Simulation summary

Compound & Symmetry & System & Method & Mean atomic volume [Å³/atom] \\
\hline
Pr$_2$CN$_2$O$_2$ & P-3m1, #164 & uniaxially strained by +0.75% along [11-20] & DFT (PBEsol) & 15.1 \\